{"compound": "Sn4GeTe5", "space_group": "I4", "method": "DFT-r2SCAN", "cell parameter a [Å]": 9.962, "c [Å]": 6.376, "D_calc [g/cm³]": 6.223, "mean nearest-neighbour distance [Å]": 2.970, "shortest Te–neighbor distance in the first coordination shell [Å]": 2.770, "distance from tellurium to the furthest atom in its first coordination sphere [Å]": 3.606}
{"compound": "orthorhombic ZrMnPt2", "space_group": "Pmmm", "system": "-1% (001) biaxial strain", "method": "DFT-r2SCAN", "remark": "not the ground state", "theoretical energy band gap [eV]": 0.00}
{"compound": "Ca6SSe3Te2", "space_group": "C2/m", "method": "DFT-r2SCAN", "hole effective mass (harmonic mean over directions) [m₀]": 0.423}
{"compound": "rhombohedral YTaNi2Sn2", "space_group": "R3m", "method": "LAK", "electron effective mass m* [m₀]": 0.47}